First-principles data

We ran harmonic transition-state theory on r²SCAN+rVV10//rev-vdW-DF2 on the reaction Al(CH3)2Cl2* + Cu* → Al(CH3)Cl2* + Cu(CH3)* on Al/Cu-terminated θ-CuAl2(101) (remark: the same calculation in rev-vdW-DF2 missed its lab check on barriers; a lower path, on which other bonds change too, may exist) and found that its log₁₀(k_1/s⁻¹), forward step, per site with θ = 1 for each adsorbed reactant, T = 200 °C is -0.7, its log₁₀(k_1/s⁻¹), forward step, per site with θ = 1 for each adsorbed reactant, T = 300 °C is 1.7, its log₁₀(k_1/s⁻¹), forward step, per site with θ = 1 for each adsorbed reactant, T = 400 °C is 3.4 and its log10 of the reverse rate constant in s⁻¹ at 300 °C, per site at unit coverages is -0.6. When a Ga atom (neighbours O at 1.91, 1.96, 1.97, 1.98 and 2.18 Å; H at 1.76 Å; nearest metal Zn at 2.91 Å; 1.76 Å from the defect) at interstitial H (charge -1; as H on metal; nearest metals Ga at 1.8 Å, In at 1.9 Å, Zn at 3.0 Å, In at 3.4 Å and In at 3.4 Å) in amorphous In-Ga-Zn oxide (In:Ga:Zn = 3:1:1) is calculated with HSE06 on r²SCAN geometries (remark: such values missed their lab check; a learned potential made the glass; usually not the lowest form at this charge), the nuclear quadrupole coupling constant C_Q of ⁷¹Ga is 12.8 MHz and the EFG asymmetry parameter η is 0.34. We ran HISS on the V_Zr-V_O associate in HfZrO4 (hafnium zirconate) [Pc] (on the O sublattice with 2 Hf and 1 Zr neighbours, average bond length 2.11 Å, total magnetization 1 μB for q = +1 and 0 μB for q = 0, in a metastable structure at q = 0) and found that its total mass-weighted distortion ΔQ (+1/0) is 2.85 amu^½ Å and its maximum atomic displacement between charge states +1 and 0 is 0.26 Å. When the gas-phase protolysis Ru(acac)2(CO)2 + HI → Ru(acac)I(CO)2 + Hacac (Hacac: acetylacetone (enol), acac: acetylacetonate) is calculated with PW6B95-D3(BJ)//ωB97X-D3(BJ) (ωB97X-V for some structures) (remark: the same calculation in ωB97M-V missed its lab check on activation energies), the enthalpic barrier at 298 K from infinitely separated reactants along the singlet reaction path is 47.1 kJ/mol. When a Cl atom (in Cl3Ti; bonded to Ti; Cl-Ti 2.17 Å) of the adsorbed product of the step TiCl4 → TiCl3* + Cl* on bare Ge(100) in the p(2×2) buckled-dimer reconstruction (coverage 0.78 × 10¹⁴ cm⁻²) is calculated with HSE06 ΔSCF on r²SCAN+rVV10 geometries (remark: not checked against measurements; the product may have lower forms; less sure, as electrons probably drifted into a level that the hole pulls down), the Cl 2p3/2 core-level shift (CLS) from the line of Cl bound to Ti in gas-phase TiCl4 is -2.56 eV. When NH2NH adsorbed on Rh(211) with an Cl precoverage of 5.6 nm⁻² (supercell area of 1.07 nm²) is calculated with optB88-vdW//rev-vdW-DF2 (remark: the same calculation in rev-vdW-DF2 missed its lab check on clean surfaces), the formation energy referenced to gas-phase NH3 and H2 is 0.60 eV and the change in adsorption energy relative to the clean surface (positive = weaker binding) is 0.29 eV. We ran PBE0-D4//rev-vdW-DF2 on gaseous TiC10H27N3Si in the saturated vapor over solid Ti2(C6H15NSi)2(NMe2)4 (C6H15NSi has SMILES CC[Si]([N-2])(CC)CC) (molecular crystal, space group P21/c, Z = 2 in the primitive cell) (remark: the same calculation in rev-vdW-DF2 missed its lab check on differences between like compounds; melting and decomposition are ignored; this method overstates metal-organics' vapor pressures, on average over tenfold) and found that its mole fraction at the temperature giving a vapor pressure of 1 Torr is 8.5e-19. We ran LAK on r²SCAN geometries on a Ga atom (bonded to 4 O at 1.79 to 1.86 Å) in a-In-Ga-O (cation ratio In:Ga = 1:1) (no defects, quench #7) (remark: such values missed their lab check; a learned potential made the glass) and found that its nuclear quadrupole coupling constant C_Q of ⁷¹Ga is 18.7 MHz. When an extra F atom in amorphous Ti47N33O20 (in one cell, at the most stable site, with nearby atoms Ti 2.07, Ti 2.15, Ti 2.17 Å away) is calculated with r2SCAN (remark: a most stable site has a host atom moved to another place, and a lower one may have been missed; a learned potential made the glass), the lowest of the three F vibrational frequencies with host atoms fixed is 244 cm-1, the second-highest of the three vibrational frequencies of F in the frozen host is 293 cm-1 and the vibration frequency of the stiffest of the three fluorine modes in a static host is 382 cm-1. We ran optB88-vdW//rev-vdW-DF2 on the decomposition of surface-bound SiH3Cl to surface-bound SiH2Cl and H on Si-terminated MnP-type RhSi(011) (b < a < c) bearing a Cl precoverage of 8.8 per nm² (supercell area of 1.58 nm²) (remark: the same calculation in rev-vdW-DF2 missed its lab check on clean surfaces' barriers; it binds differently on the clean surface) and found that its TS energy shift, covered minus clean surface, gas-referenced is 0.74 eV. We ran r²SCAN+rVV10 on SiH2(NEt2)2 adsorbed on bare TiN(111), ending in Ti (coverage 0.68 per nm², intact) (remark: this method missed its lab check; the slab's magnetism is unchecked; the slab's magnetism is probably much exaggerated; at best metastable, as a reacted form is lower in r2SCAN+rVV10) and found that its adsorption energy (negative if bound) is -3.51 eV. When Ti_6 supported on β-Si3N4 (10-10) with 4.5 NH2 per nm² and 4.5 NH per nm² is calculated with r²SCAN+rVV10 (remark: this method missed its lab check; reactions weren't searched for, so a lower one may exist), the energy of the configuration with broken surface bonds relative to the lowest-energy intact one is -3.71 eV. We ran B3LYP-D4/C-PCM on the second intermediate in the aqueous cleavage of the Ge-O bond of Ge(OH)-OGeOH (a cluster model of GeO) by HF (3 further explicit waters, etchant at 1 mol/L, associative path; at this point: adduct) and found that its length of the Ge–O bond to the leaving group is 1.874 Å, its Ge-F bond length (entering group) is 1.929 Å and its angle between the newly bound group and the leaving group at the reaction center is 92 °. When the Sn_Si-Au_Si associate in Si (elemental silicon) (charge +1, spin 1, about C3v symmetry, nucleus: Si with 4 Si at 2.35 to 2.36 Å, 5.94 Å from the atom with the most spin, mean of 6 alike) is calculated with PBEsol on HSE06 geometries (remark: the ground state is unsure; the isotropic part lacks core polarization), the Fermi-contact hyperfine coupling a for silicon-29 is -7.19 MHz and the silicon-29 dipolar hyperfine coupling constant (A∥ − A_iso)/2 is -2.04 MHz. We ran LAK ΔSCF on r²SCAN geometries on an In atom (with a share of the trapped electrons; neighbours O at 2.14, 2.17, 2.19 and 2.32 Å; nearest metal Ga at 2.75 Å; 1.62 Å from the defect) at an O vacancy (charge 0; the missing O was bonded to 2 In and 1 Ga; nearest metals Ga at 1.5 Å, In at 1.6 Å, In at 2.3 Å, In at 3.2 Å and In at 3.5 Å) in amorphous In-Ga-Zn oxide (In:Ga:Zn = 10:1:1) (remark: not checked against measurements; a learned potential made the glass) and found that its XPS chemical shift ΔE_b of the In 3d level relative to its mean in the defect-free film is 0.10 eV. We ran rev-vdW-DF2 on an ordered monolayer of the carboxylic acid C8H8O2 (R-COOH → RCOO* + ½ H2, R = benzyl) on adsorbate-free Co(0001) surface (grafting density 3.81 molecules/nm², 2 per simulation cell) (remark: not checked against measurements; uncertain by about 0.2 μB) and found that its change in spin moment of the ferromagnetic slab upon adsorption is -0.1 μB per molecule.